Computed values

| crystal | symmetry | case | functional | remark | result |
|---|---|---|---|---|---|
| Fe3Co2Pt | P-3m1 | on the lattice of Fe3Co2Ni | r2SCAN | - | magnetic moment 2.21 μ_B/atom |
| RuF2Br2 | Cmmm | - | rVV10+SOC | not the ground state | largest atomic spin magnetic moment 1.481 μB; max. abs. orbital moment on a single atom 0.070 μB |
| TiMnFePt | F-43m | - | LDA | - | magnetic moment 1.22 μ_B/atom |
| Ga<sub>3</sub>Al<sub>2</sub>P<sub>4</sub>As | R3m, rhombohedral | +1.5% biaxial strain in the (0001) plane | PBEsol | - | atomic volume 21.2 Å3/atom |